compound; system; method; remark; log10 of the first-order pre-exponential factor for reaction of the adsorbed species in s⁻¹ at 250 °C; log10 of the first-order rate constant for reaction of the adsorbed species, in s⁻¹, at 250 °C
bare W(110) slab; "reaction [C6H5N]H* + Mo(NMe2)4 → [C6H5N]Mo(NMe2)3* + HNMe2 (Mo(NMe2)4 = tetrakis(dimethylamido)molybdenum) at a full inhibitor layer of aniline (bound by aniline → C6H6N* + ½ H2; 2.7 per nm²), supercell area 1.48 nm², p_gas = 10 Pa"; transition-state theory on r2SCAN+rVV10; "not checked against measurements; with estimated vibrations"; 8.6; -3.3
bare TiN(100) slab; "reaction Ru(cymene)(chd) → Ru(chd)* + cymene* (Ru(cymene)(chd) = (1,3-cyclohexadiene)(p-cymene)ruthenium) at a full inhibitor layer of butanethiol (bound by BuSH → C4H9S* + ½ H2; 5.6 per nm²), less one molecule per cell,, supercell area 1.78 nm², p_gas = 10 Pa"; transition-state theory on r2SCAN+rVV10; "not checked against measurements; a surface atom is drawn up, over an unknown barrier; from a constrained structure, not a true saddle; its electronic state is in doubt; the reference layer relaxed to a lower form; with estimated vibrations"; 12.6; -50.8
bare Cu(111); "reaction Si(NCO)4 → Si(NCO)3* + NCO* at a full inhibitor layer of aniline (bound by aniline → C6H6N* + ½ H2; 5.4 per nm²), 1.48 nm² cell, gas at 10 Pa"; transition-state theory on r2SCAN+rVV10; "not checked against measurements; a surface atom is drawn up, over an unknown barrier; from a constrained structure, not a true saddle; its electronic state is in doubt; with estimated vibrations"; 11.8; -21.3
bare Ru(0001) slab; "reaction CoCp2 → C10H9Co* + H* (by C-H scission; CoCp2 = bis(cyclopentadienyl)cobalt) at a full inhibitor layer of acetic acid (bound by AcOH → C2H3O2* + ½ H2; 7.6 per nm²), supercell area 1.57 nm², p_gas = 10 Pa"; transition-state theory on r2SCAN+rVV10; "not checked against measurements; from a constrained structure, not a true saddle; the inhibitors move aside, over an unknown barrier; with estimated vibrations"; 11.7; -39.0
a-HfO₂ with an OH site density of 6.7 sites/nm²; "reaction O-[C3H9Si]* + InCp → O-In* + [C3H9Si]C5H5 (InCp = (cyclopentadienyl)indium) at a full inhibitor layer of (dimethylamino)trimethylsilane (bound by SiMe3(NMe2) + H* → SiC3H9* + C2H7N; 2.5 per nm²), less one molecule per cell,, supercell area 1.19 nm², p_gas = 10 Pa"; transition-state theory on r2SCAN+rVV10; "not checked against measurements; one patch of a glass that a learned potential made; with estimated vibrations"; 12.7; -12.4